Simulation summary

Calculations on the dissociation step *Hf(NH3)F → *HfF + *NH3 on the (100) facet of HfN terminated by both Hf and N with rev-vdW-DF2 (remark: this method missed its lab check) yield an energy barrier for the surface reaction from the adsorbed initial state of 0.86 eV.
Calculations on a Ti–vacancy defect pair (Ti_Si–V_N) in beta-silicon nitride (N site surrounded by 3 Si atoms averaging 1.74 Å away, m_tot(q = -2) = 1 μB, m_tot(q = -3) = 2 μB) with HISS (remark: the spin is unsure; such values missed their lab check) yield an E_abs for electron photoemission to the conduction band from q = -3 (vertical) of 1.16 eV and a vertical emission energy for radiative capture of a hole by the defect in charge state -3 of 5.46 eV.
With r2SCAN molecular dynamics, we obtain for the recoil ejection of N from the surface of F-covered GaN(0001), θ = 0.75 per top Ga atom (N sitting 2.34 Å below the top atom, 4-fold coordinated to substrate Ga, one run after a 11.44 eV kick straight out along the normal, lateral cell area 1.05 nm², 0 K) a normal translational energy En of N at time 56.39 fs of 0.76 eV and a normal translational energy En of N at time 71.01 fs of 0.65 eV.
With PBEsol, we obtain for a cluster of 3 Pd atoms on a MoTe2 monolayer (most stable cluster geometry obtained, surface reaction not included) (remark: the same calculation in r2SCAN+rVV10 missed its lab check; a much lower form may have been missed; rests on an intact structure that is metastable against reacting with the surface) an energy released per atom when isolated adatoms aggregate into the cluster (positive if exothermic) of 0.13 eV, a ΔE for detaching one adatom to infinite separation on the surface of 0.59 eV, an energy per atom relative to the bulk metal of 1.36 eV and a per-atom atomization energy of the supported cluster, to free atoms and the bare surface of 3.09 eV.
Calculations on an O atom (bonded to 2 In, 1 Ga and 1 Zn; 2.61 Å from the defect) at an O vacancy with one H 2.5 Å away (charge -1; as H on metal; the missing O was bonded to 2 In and 2 Zn; the metals nearest to the vacant site are In at 1.7 Å, Zn at 1.8 Å, In at 2.1 Å, Zn at 2.3 Å and Ga at 3.4 Å) in amorphous InGaZnO4 of low density (5.24 g/cm³) with r2SCAN (remark: such values missed their lab check; a learned potential made the glass; it may ionize in a larger cell; metals trap two of the electrons, and in HSE06 such forms are almost never as stable as charge +1) yield a nuclear quadrupole coupling constant C_Q of ¹⁷O of -3.17 MHz and an electric-field-gradient (EFG) asymmetry η of 0.41.
With RPBE on r2SCAN geometries, we obtain for Ag diffusion by exchange with a vacancy in palladium silicide (P-62m, no. 189) (substitutional on the Pd site, paired with a Pd vacancy, chemical potentials limited by the elemental phases or spontaneous vacancy formation, competing compounds neglected) (remark: the same calculation in r2SCAN missed its lab check; diffusion in real samples may be far faster) an activation energy of diffusion with equilibrium vacancies, Pd-rich of 2.53 eV and an activation energy of diffusion with equilibrium vacancies, Si-rich of 1.54 eV.
With r2SCAN ΔSCF on r2SCAN+rVV10 geometries, we obtain for a C atom (bonded to H and 2 C, and to Ga of the surface) of intact adsorbed Pt(MeCp)Me3 on bare GaAs(110) (coverage 0.74 per nm²) (remark: its lab check passed, but had no case like this; partly dissociated, with a bond stretched by over 18%) a C 1s binding energy (referenced to the vacuum level of the adsorbate-free surface, calibrated to one measured line) of 288.94 eV.
Calculations on a Hf–Si defect pair (Hf_Al–Si_Al) in wurtzite aluminum nitride (P6_3mc, no. 186) (charge -1, spin 1/2, about Cs symmetry, nucleus: N with 3 Al at 1.86 to 1.89 Å and 1 Hf at 2.11 Å, 2.11 Å from the atom with the most spin, mean of 2 alike) with r2SCAN on HSE06 geometries yield a ¹⁴N quadrupole coupling constant e²qQ/h of -0.88 MHz and a Voronoi atomic spin population ρ of 0.043 electrons.
Calculations on substitutional Cr on the In site in zinc-blende indium(III) arsenide (F-43m, no. 216) (charge state +1, 2 unpaired electrons, free-carrier scattering neglected, defect concentration 1 × 10²⁰ cm⁻³) with HSE06 (partly with r2SCAN force constants) + T-matrix and Boltzmann transport (remark: the same calculation in r2SCAN missed its lab check on dopants that give free carriers; the defect's scattering is probably a little low; leaves out scattering by the defect's spin or reorientation) yield a LTC at 300 K with the defect modelled solely by changes in interatomic force constants of 18.1 W/m·K.
With ωB97X-D3(BJ), we obtain for the transition state of the gas-phase protolysis Ti(CH3)2Cp2 + HI → Ti(CH3)2CpI + CpH (singlet path, step 2 of 2) a d(H–C) for the bond formed by the reaction of 1.13 Å and a H-C Mayer bond order (bond formed by the reaction) of 0.77.
Calculations on an In atom (bonded to 5 O; 3.84 Å from the defect) at an O vacancy (charge +2; the missing O was bonded to 2 In and 2 Ga; nearest metals Ga at 2.0 Å, Ga at 2.1 Å, In at 2.6 Å, In at 2.7 Å and In at 3.6 Å) in amorphous In-Ga-O with In:Ga = 3:1 with LAK on r2SCAN geometries (remark: such values missed their lab check, which had only other elements; a learned potential made the glass) yield a C_Q (e²qQ/h) of ¹¹⁵In of 198 MHz.
Calculations on interstitial Ar in cubic Sc2O3 (Ia-3) with r2SCAN yield an Ar–O nearest-neighbour bond length for charge -1 of 2.38 Å.
Calculations on SiCl2I2(ads) → SiCl2I(ads) + I(ads) on Si-terminated Mo5Si3(110) with RPBE//rev-vdW-DF2 (remark: DFT didn't follow the whole path) yield an apparent activation energy relative to the gas-phase reactant of 0.58 eV.
With PBEsol, we obtain for the band of the Si-H stretch of SiH bonded to three Si (2 modes per cell) beside the reacting site before the step SiH2Cl2(g) → SiH2Cl* + Cl* (at two bonded surface atoms (bare Si and bare Si)) on otherwise H-saturated Si(110) surface (simulation cell of 1.3 nm²) (remark: not checked against measurements; rough, from few k-points) an IIR per cell (in-plane, x + y) of 150 km/mol.
With PBEsol ΔSCF on r2SCAN+rVV10 geometries, we obtain for an O atom (in C5H7O2; bonded to C, and to 2 La of the surface) of reacted acetylacetone (enol) (split into C5H7O2 (on La) and H (on O)) on hydroxylated hexagonal La2O3(0001) with a surface OH concentration of 10.0 × 10¹⁴ cm⁻² (θ = 0.83 nm⁻²) (remark: its lab check passed, but had no case like this; one of several forms of this termination; the surface is metastable, as it has a lower form; other products may be lower; a little less sure, as it converged slowly) an O 1s binding energy (referenced to the vacuum level of the adsorbate-free surface, calibrated to one measured line) of 535.35 eV.
With r2SCAN+rVV10, we obtain for a perovskite cell of 8 SrZrO3 units with 4 of its zirconium atoms replaced by tin (one quasirandom cell at its zero-stress lattice parameters, P-1 space group, pseudocubic axes ordered a ≤ b ≤ c) (remark: this method missed its lab check) a frequency of the soft mode polarized along a of 145 cm⁻¹, a soft-mode frequency ωs in the b direction of 144 cm⁻¹, a wavenumber of the soft transverse optical phonon polarised along c of 237 cm⁻¹, a soft-mode fraction of the ionic dielectric tensor component ε_ion,aa of 0.19, a relative contribution of the soft mode to the lattice dielectric constant along b of 0.17 and a relative weight of the soft mode in the phonon part of the permittivity (E ∥ c) of 0.14.
Calculations on substitutional Pt on the Si site in 4H-silicon carbide (P6_3mc, no. 186) (4H polytype, charge +1, spin 1/2, on the hexagonal site of Si, about Cs symmetry, nucleus: C with 4 Si at 1.88 to 1.89 Å, 4.79 Å from the atom with the most spin) with r2SCAN on HSE06 geometries yield a Voronoi atomic spin population ρ of 0.023 electrons.
Calculations on rhodium interstitial in amorphous SrTiO3 (EF − E_VBM = Eg/2) with PBEsol on r2SCAN geometries (remark: not checked against measurements; a learned potential made the glass) yield a ground-state charge state of 1 e.
With r2SCAN, we obtain for a Sn–Cu defect pair (Sn_Hf–Cu_i) in m-hafnia (charge -1, atom: O with 2 Hf at 1.97 to 2.10 Å and 1 Sn at 2.22 Å, 2.2 Å from the defect) a ground-state Bader charge of O of -1.29 e and an O Bader charge variation ΔQ with respect to the perfect lattice of 0.01 e.
With PBEsol on r2SCAN geometries, we obtain for Ta on Al's site (2.4 Å into the amorphous Al2O3 from the electrode's outer plane; nearest its centre are Ta at 0.0 Å, O at 1.9 Å and O at 1.9 Å) in a stack of amorphous Al2O3 capacitor with TaN(001) electrodes and 4.8 excess O atoms per nm² (remark: atoms' shifts narrowly missed their lab check; one small model of the interface; the stack has a lower, rebuilt form) an Al 2p ΔBE due to the defect (initial state, single atom, r = 3.1 Å from the defect centre) of -0.11 eV, a defect-induced initial-state Ta 4f binding-energy shift for one atom 3.2 Å from the defect center (lower-valued of 2 site types at that distance) of -0.29 eV, a change in Ta 4f binding energy on introducing the defect (initial-state model, single atom, higher in value of 2 kinds of site 3.2 Å from the defect centre) of -0.15 eV, an Al 2p ΔBE due to the defect (initial state, single atom, r = 3.3 Å from the defect centre) of 0.06 eV, an O 1s ΔBE due to the defect (initial state, single atom, r = 3.3 Å from the defect centre) of 0.39 eV and an O 1s ΔBE due to the defect (initial state, single atom, r = 3.4 Å from the defect centre) of -0.37 eV.
Calculations on an O atom (neighbours In at 2.09 Å (which has 5 O), In at 2.16 Å (5 O), In at 2.23 Å (5 O), In at 2.25 Å (6 O); 2.48 Å from the defect) at an O vacancy holding one H (charge +1; as H on metal; the missing O was bonded to 3 In and 1 Zn; nearest metals Zn at 2.0 Å, In at 2.1 Å, In at 2.2 Å, In at 2.8 Å and In at 3.5 Å) in amorphous In-Zn-O with In:Zn = 2:1 with r2SCAN ΔSCF (remark: not checked against measurements; a learned potential made the glass; without the cell's charged background, about 0.2 eV higher per unit of positive charge) yield a core-electron binding energy shift ΔCEBE of O 1s from the O mean in the defect-free film of 0.58 eV.
With r2SCAN, we obtain for H trapped at a vacancy of Si in tantalum disilicide (P6_222, no. 180) (hydrogen with 2 Ta and 2 Si in its coordination shell) a ħω_min of the three H normal modes (frozen host) of 61 meV, a H LVM energy (middle of 3 modes, fixed host) of 128 meV and a ħω_max of the three H modes (fixed host) of 148 meV.
Calculations on the reaction O-H* + Si2Cl6 → O-Si(SiCl3)Cl2* + HCl (first ligand exchange; SiCl3 = trichlorosilyl) on Ge(100)-(2×1) with 0.5 ML OH and 0.5 ML H, one of each per dimer, every OH on the same side of the dimer row (surface supercell of 1.28 nm²) with r2SCAN+rVV10 yield a Si-O bond length of the newly formed bond in the product of 1.59 Å.
Calculations on the reaction Ru(dmbd)(CO)3* → Ru(dmbd)(CO)2* + CO* on Al-terminated RuAl(100) precovered with 1.9 CH3CH(CH2)CH3 per nm² (1.61 nm² cell, dmbd: 2,3-dimethylbutadiene) with rev-vdW-DF2 (remark: this method missed its lab check on clean surfaces' barriers; the saddle has no imaginary mode on a rigid slab; any barrier to entering the layer is left out) yield an apparent activation energy relative to the gas-phase reactant of -0.89 eV.